Formula; System; Theory; Near-Fermi-level density of states (DOS, window half-width ≈ 0.2 eV) [states/eV per atom]
Ta7Cr6; (10-11) film, about 8 Å thick, with W for the outermost Cr; WC; 1.127